Calculated properties

stannite Cu₂ZnSnS₄, Mn incorporated on the Sn sublattice (Mn_Sn), 1 in 4 / B3LYP / computed largest energy gap near the Fermi level: 0.724 eV / computed HOMO-LUMO gap: 0.000 eV / total spin moment ms of the cell: 3 μ_B / max. atomic spin moment ms: 3.972 μ_B